DFT results

crystal, space group, case, method, barrier for electrons from cubic SiC by HSE06 [eV], barrier for holes from cubic SiC by HSE06 [eV], limiting barrier from cubic SiC by HSE06 at the most stable face [eV]
M'-YTaO4, P2/c, "(010) surface, against: SiC", "band alignment (HSE06, as a correction to r2SCAN)", 1.44, 2.10, 1.44